First-principles data

## ordered Na₀.₇₅Li₀.₂₅S (space group C222)
vdW-DF3-opt1 results
mixing energy relative to LiS and NaS in the I4/mmm structure: 11.85 meV per atom

## ordered Na₀.₅Li₀.₅S (space group I4̄m2)
optB88-vdW results
mixing energy relative to LiS and NaS in the I4/mmm structure: 46.78 meV per atom